crystal & symmetry & method & mean formation energy of a set of vacancies [eV] \\
\hline
BaPtAuSb2 & P21/m & r2SCAN+rVV10 & 1.16 \\
Ti2Mn3Ge & P63/mmc & r2SCAN meta-GGA & 1.92 \\
CoRuAl2 & Fm-3m & r2SCAN meta-GGA & 2.12 \\
ZrSi2-type HfGe$_{2}$ & - & r2SCAN meta-GGA & 0.59 \\
intermetallic ScNiAl & No. 62 & r2SCAN meta-GGA & 1.90 \\
intermetallic PaAl$_{3}$ & No. 221 & r2SCAN meta-GGA & 1.81 \\
CaThGe$_{2}$ (calcium thorium germanide) & No. 63 & r2SCAN meta-GGA & 2.02 \\
Y$_{5}$Ge$_{4}$ (yttrium germanide) & No. 64 & r2SCAN meta-GGA & 1.58 \\